Calculated properties

Formula; Case; Functional; Remark; Lower limit of log10 of the uptake rate on TiSi2(001) over that on HfO2 at 150 °C; Upper bound of the log10 uptake-rate ratio of TiSi2(001) to HfO2 at 150 °C
clean C54 TiSi2(001) versus amorphous HfO2 with 6.7 OH groups per nm²; "initial uptake of tetrakis(dimethylamido)hafnium after the inhibitor trimethoxy(propyl)silane (100 Pa; a layer with a one-molecule gap in each cell wherever it stays), precursor pressure at the surface 10 Pa"; transition-state theory on optB88-vdW//r2SCAN+rVV10 (no better than guessing on published processes); "r2SCAN+rVV10 missed its lab check on sticking probabilities; first steps on ideal surfaces, not a film's selectivity; one patch of a glass that a learned potential made; the limits are for a further step that takes 1 s or no time; the slab has a lower form; this approach missed its lab check on selectivity; uptake on TiSi2(001) is rough"; 2.5; 7.7